Calculated properties

Within PET-MAD-S 1.6 (machine-learned potential), neutral zinc on the lanthanum site in Ba-La-Zn compound BaLa2Zn3 (P4/mmm) (24-atom simulation cell, with respect to the elemental phases) is found to have a formation energy of 0.8 eV.
Within MACE-MPA-0 (machine-learned potential), Ir3PtGa4 (P4/mmm) is found to have an elastic constant C44 of 31.19 GPa, a Poisson's ratio (Hill average) of 0.404, a longitudinal speed of sound in a polycrystal of 4.431 km/s, a transverse speed of sound in a polycrystal of 1.776 km/s and an elastic Debye temperature of 246.0 K.